Formula  Symmetry  Case  Theory  Remark  Ionization potential (IP) [eV]  experiment
Ga₂SSe₂  No. 8  (010) facet, film 11.3 angstroms in thickness  GGA-PBEsol  -  5.89  -
alpha-rubidium telluride  No. 62  (010) facet, film 5.5 angstroms in thickness  HSE06  -  2.95  Rb2Te (phase not stated): ionisation energy = 3.7 eV (photoemission threshold)
CdPb₂SeTe₂  No. 156  (11-20) facet, film 6.6 angstroms in thickness  BLYP  -  4.60  -
AlIn₃As₂Sb₂  No. 156  (11-20) facet, film 8.8 angstroms in thickness  HSE06  -  5.23  -
Sc₄BBrCl₄  No. 12  (010) facet, film 3.6 angstroms in thickness  HSEsol  -  3.36  -
AlGa₄N₂As₃  No. 160  (11-20) facet, film 3.7 angstroms in thickness  r²SCAN  -  5.74  -
TiSrN₂  -  (100)-oriented slab, about 10 Å thick, with hafnium in place of the outermost titanium  r²SCAN  -  3.02  -
InSiTe₃  No. 12  ultrathin sheet, thickness of 2 layers  TM  -  5.27  -
In₂S₂Se  No. 166  ultrathin sheet, thickness of 2 layers  LDA  doubtful: the cells may differ in a second way, such as a distortion that only some of them made, so their differences needn't come from the stated change  6.38  -
SnSe2  R-3m  sheet, 3 layers  HSE06+D3  -  6.55  -
Li₂RbF₃  No. 71  (100) facet, film 7.7 angstroms in thickness  mBEEF  -  7.37  -
MgRb₂ClBr₃  No. 71  (100) facet, film 10.0 angstroms in thickness  GGA-PBEsol  -  5.65  -
Sr₄SbBr₅  No. 12  (010) facet, film 9.2 angstroms in thickness  r²SCAN  -  3.85  -
Ge₂STe  No. 11  (110) facet, film 16.4 angstroms in thickness  HSEsol+SOC  -  5.09  -
Sr2HfTe4  Pbam  (010) surface, 6.6 Å film  LDA  -  4.46  -
CoFCl  No. 11  ultrathin sheet, thickness of 2 layers  r²SCAN  -  6.59  -